Computed values

Within MS1, a neutral Mn-on-Sb antisite defect (Mn$_{Sb}$) (4-fold site) in YbMnSb$_2$ [P4/nmm] (32-atom cell, from the pure elements) (remark: doubtful: it includes the strain energy of another functional's geometry) is found to have a ΔE$_f$ of 2.11 eV. Ta$_2$W$_3$S$_{10}$ [P1] was studied in r²SCAN+D3(BJ), where its length of lattice vector a equals 3.237 Å, its lattice parameter b equals 6.352 Å and its c equals 14.13 Å. Within r²SCAN+D3(BJ), an ultrathin sheet of ordered HfS$_{1.5}$Se$_{0.5}$ [Pm] (1 layer) is found to have a calculated band-gap energy of 1.33 eV. Within HSE06 hybrid DFT, a neutral interstitial C atom (C$_{i}$) in V$_{15}$Rh [Pm$\bar{3}$m] (32-atom cell) is found to have an average DOS within approximately ±0.4 eV of the Fermi level of 0.933 states/eV per atom. Within r²SCAN+rVV10, Ir at the Pb position (Ir$_{Pb}$) in galena (lead(II) sulfide) [Fm$\bar{3}$m] (6.25% Ir) (remark: doubtful) is found to have a total spin magnetic moment of the cell of 1 Bohr magnetons and a maximum spin magnetic moment on a single atom of 0.273 Bohr magnetons. Re at the Si position (Re$_{Si}$) in C40 chromium disilicide [P6$_2$22] (1 in 18) was studied in r2SCAN meta-GGA, where its substitution energy equals 3.01 eV. Within DFT (PBEsol), YHf$_2$N$_3$ [Immm] is found to have an average DOS within approximately ±0.4 eV of the Fermi level of 0.243 states/eV per atom. Ga$_4$AlPSb$_4$ [R3m] was studied in DFT (PBEsol) (remark: without LO-TO splitting), where its highest-frequency Γ mode without LO–TO splitting equals 415 cm⁻¹.